[ωB97M-V/SMD//B3LYP-D4 with 12 explicit outer waters] [Fe(H2O)6]³⁺ + C3H6NO2⁻ ⇌ [Fe(C3H7NO2)(OH)(H2O)4]²⁺ + H2O in water, ligand, in any protonation state: β-alaninate (remark: this method missed its lab check; the method's mean absolute error on like measurements is 1.8 log units): log10 of the stability constant at 25 °C = 11.0, standard molar Gibbs energy of reaction at 25 °C = -62.7 kJ mol⁻¹